Crystal & System & Theory & Remark & per-cell infrared absorption intensity summed over x and y in the surface plane [km/mol] \\
\hline
α-cristobalite SiO$_2$(101) surface with 4.9 single silanol groups per nm² & band of the Si-O stretch of OH bonded to Hf and Si (one mode per cell) at the reacting site after the step O-Hf(OMe)3* + H2S → O-Hf(OMe)2(SH)* + MeOH (earlier: Hf(OMe)4 monomer binds at O-H and loses OMe as MeOH), 1.6 nm² cell & GGA-PBEsol & not checked against measurements; the product may have lower forms; less sure, as it couples to atoms that were held; rough, from few k-points & 480 \\